We ran HSE06 on the (100) surface of Cu$_{2}$WO$_{5}$ (space group No. 12) (terminated by 2 O, with Cu beneath, from the bulk band edges) and found that its EA is 3.9 eV.

When the (10$\bar{1}$1) surface of Rb$_{3}$Sb$_{2}$Br$_{9}$ (space group No. 164) (terminated by a half layer of Br, with RbBr beneath, from the bulk band edges) is calculated with r2SCAN+rVV10, the EA is 3.6 eV.

When the (001) surface of BaAg2TiS4 (space group I222) (ending in Ag over 2 S, from the bulk band edges) is calculated with HSE06, the EA is 3.9 eV.

We ran r2SCAN+rVV10 on the (010) surface of Sr$_{2}$BiInSe$_{5}$ (space group No. 36) (Se-terminated, with Se beneath, from the bulk band edges) and found that its EA is 4.5 eV.